Computed values

Compound	Symmetry	System	Functional	Remark	Result
HfO₂(1̄11) (monoclinic, hydroxylated, 2.3 terminal OH nm⁻² + 2.3 bridging OH nm⁻²)	-	N atom (bonded to 2 C and Al) of intact adsorbed Al(NMe2)3, surface concentration Γ = 0.76 nm⁻²	r2SCAN ΔSCF on r2SCAN+rVV10 geometries	not checked against measurements	N 1s core-level shift (CLS) with respect to nitrogen bonded to 2 C and one Al in the free tris(dimethylamido)aluminium molecule -1.28 eV; initial-state part of the N 1s shift (relative to N bonded to 2 C and Al in gaseous Al(NMe2)3) -0.50 eV; final-state (screening) part of the N 1s shift (relative to N bonded to 2 C and Al in gaseous Al(NMe2)3) -0.78 eV
CCF₃* on O-precovered Ir(111), 5.8 O nm⁻²	-	lateral cell area: 1.03 nm²	RPBE//rev-vdW-DF2	the same calculation in rev-vdW-DF2 missed its lab check on clean surfaces	E_form (ref. CH₄(g), HF(g), H₂(g)) 4.44 eV; adsorption energy relative to that on the clean surface (positive = destabilized) 0.55 eV
SiH₂CH₃ adsorbed on silicon-terminated Mo₃Si(110) after deposition of 17.7 at./nm² of silicon	-	lateral cell area: 1.35 nm²	rev-vdW-DF2	the search may have missed a lower arrangement of the layer	Bader net charge Q_ads 0.18 e; ΔΦ_ads -0.23 eV; ω_max of the adsorbate (harmonic) 3016 cm^-1
amorphous In2O3	-	In atom (with a share of the trapped electrons; neighbours O at 2.14, 2.18, 2.19 and 2.24 Å; nearest metal In at 3.04 Å; 4.88 Å from the defect) at interstitial H (charge -1; as a hydroxyl; nearest metals In at 2.3 Å, In at 2.7 Å, In at 2.7 Å, In at 2.8 Å and In at 3.1 Å)	r2SCAN ΔSCF	not checked against measurements; a learned potential made the glass; it may ionize in a larger cell; metals trap two of the electrons, and in HSE06 such forms are almost never as stable as charge +1; includes a lasting rearrangement of the glass; without the cell's charged background, about 0.2 eV higher per unit of positive charge	ΔBE(In 3d) relative to the In mean in the defect-free film -0.38 eV
otherwise clean germanium (001)-(2×1) surface	-	reaction CH3* + H* → CH4(g) (recombinative desorption) at neighbouring atoms of two dimers in one row (Ge-CH3 and Ge-H), lateral cell area of 2.56 nm²	r2SCAN+rVV10	this method missed its lab check on barriers	reaction barrier 2.63 eV; reverse barrier height with respect to the products in their adsorbed state 1.96 eV
MgZn3Se4	P-43m	interstitial Pt, an ordered alloy	r2SCAN	this charge state isn't settled	Bader charge on Pt for defect charge state q = +2 -0.10 e
fluorinated anatase TiO₂ (001) with terminal F at 4.7 atoms per nm²	-	etch step HF(g) → F (on 1 Ti) + H (on 1 O), with the surface's Ti-F formed (HF splitting its H-F bond, starting over Ti and O), A = 1.28 nm² per surface cell	r2SCAN+rVV10	not checked against measurements; other bonds change too	ΔE of the same dissociation (separated reactants → most stable product found, not necessarily bonded as written) -1.06 eV
Ru	Fm3̄m	relaxed [100] tensile loading at a fixed hydrostatic pressure of 4 GPa, with the pressurized crystal as the stress and strain reference	r2SCAN	past the first instability in r2SCAN	lateral strain in the [010] direction at 7.5% elongation -2.1 %; lateral strain in the [010] direction at 10% elongation -2.6 %; lateral strain in the [010] direction at 12.5% elongation -3.1 %; lateral strain in the [010] direction at 15% elongation -3.6 %; lateral strain in the [010] direction at 17.5% elongation -4.1 %; lateral strain in the [010] direction at 20% elongation -4.5 %